## SiSn (#51)
LDA results
heat of formation: 0.33 eV atom⁻¹

## TiRu2Al (#123), +2% uniaxial strain along [001]
PBE+SOC results
calculated Eg: 0.00 eV